[r2SCAN+rVV10 with HSE06 band edges] Ta2Se (001) [P4/nmm] deposited on Ba2ZrO4 (001) [I4/mmm] (remark: this method failed a lab check: a barrier's change between two metals on one substrate): electron Schottky barrier = 3.04 eV, hole Schottky barrier = 1.57 eV
[r2SCAN+rVV10 with HSE06 band edges] Hf (10-10) [P6_3/mmc] deposited on MgTa2O6 (101) [P4_2/mnm] (remark: this method failed a lab check: a barrier's change between two metals on one substrate): electron Schottky barrier = 0.412 eV, hole Schottky barrier = 4.03 eV
[r2SCAN+rVV10 with HSE06 band edges] Fd-3m LiZn(100) on Pbam PbZrO3(001) (remark: this method failed a lab check: a barrier's change between two metals on one substrate): electron Schottky barrier = 0.278 eV, hole Schottky barrier = 3.26 eV
[r2SCAN+rVV10 with HSE06 band edges] PtSn2 (111) [Fm-3m] deposited on PbTiO3 (100) [P4mm], lattice match 2 (remark: this method failed a lab check: a barrier's change between two metals on one substrate): electron Schottky barrier = 0.463 eV, hole Schottky barrier = 2.39 eV
[r2SCAN+rVV10 with HSE06 band edges] P63/mmc Mg(0001) on Pn-3m SiC2N4(111) (remark: this method failed a lab check: a barrier's change between two metals on one substrate): electron Schottky barrier = 2.12 eV, hole Schottky barrier = 3.45 eV
[r2SCAN+rVV10 with HSE06 band edges] RuO2 (110) [P4_2/mnm] deposited on La2SiO5 (010) [P2_1/c] (remark: this method failed a lab check: a barrier's change between two metals on one substrate): electron Schottky barrier = 4.08 eV, hole Schottky barrier = 2.16 eV
[r2SCAN+rVV10 with HSE06 band edges] NbN (100) [Fm-3m] deposited on SiC (100) [F-43m] (remark: this method failed a lab check: a barrier's change between two metals on one substrate): electron Schottky barrier = 1.01 eV, hole Schottky barrier = 1.22 eV
[r2SCAN+rVV10 with HSE06 band edges] Ni2In3 (01-11) [P-3m1] deposited on InSe (0001) [P6_3/mmc] (remark: this method failed a lab check: a barrier's change between two metals on one substrate): electron Schottky barrier = -0.174 eV, hole Schottky barrier = 1.30 eV
[r2SCAN+rVV10 with HSE06 band edges] Au(001) on SrSnO3(001) (orthorhombic perovskite structure): electron Schottky barrier = 0.867 eV
[r2SCAN+rVV10 with HSE06 band edges] Mo (110) in contact with ZrO2 (110) (polar orthorhombic hafnia structure): electron Schottky barrier = 1.58 eV
[r2SCAN+rVV10 with HSE06 band edges] TiAl3 (001) [I4/mmm] deposited on AgAuF4 (100) [I4/mcm] (remark: this method failed a lab check: a barrier's change between two metals on one substrate): electron Schottky barrier = 0.477 eV, hole Schottky barrier = 1.82 eV
[r2SCAN+rVV10 with HSE06 band edges] Nb (110)/ML α-In2Se3 (tetrahedral In down) junction (remark: the sheet didn't stay whole; this method failed a lab check: a barrier's change between two contacts, against spectra): electron Schottky barrier = 0.267 eV, hole Schottky barrier = 1.27 eV